With LAK with a full core hole on r²SCAN geometries, we obtain for an O atom (neighbours Ga at 1.85 Å (which has 3 O), Zn at 1.93 Å (5 O), In at 2.07 Å (5 O); 2.33 Å from the defect) at an O vacancy (charge 0; the missing O was bonded to 1 In and 2 Ga; nearest metals Ga at 1.1 Å, Ga at 1.7 Å, In at 2.6 Å, In at 3.0 Å and Zn at 3.3 Å) in a-In–Ga–Zn–O with cation ratio In:Ga:Zn = 2:1:1 (broadening width 1 eV, energies corrected to reproduce the experimental peak in ZnO) (remark: such values missed their lab check; a learned potential made the glass) a X-ray absorption peak energy E_p (O K edge, 5th of 5 peaks) of 545.3 eV.
With r²SCAN with half a core hole, we obtain for an O atom (neighbours In at 2.05 Å (which has 6 O), In at 2.10 Å (5 O), In at 2.10 Å (5 O); 2.07 Å from the defect) at an O vacancy (charge +2; the missing O was bonded to 3 In; nearest metals In at 1.8 Å, In at 2.4 Å, In at 2.5 Å, In at 3.2 Å and In at 3.3 Å) in a-In–Ga–Zn–O with cation ratio In:Ga:Zn = 10:1:1 (broadening width 1 eV, energies corrected to reproduce the experimental peak in ZnO) (remark: such values missed their lab check; a learned potential made the glass) a X-ray absorption peak energy E_p (O K edge, 5th of 5 peaks) of 545.5 eV.